Computed values

Ga5AsN6 (space group Cmc2_1), carriers: electrons
functional: HSE06 with spin-orbit coupling where it matters, at 300 K
electron density-of-states effective mass (HSE06): 1.85 m₀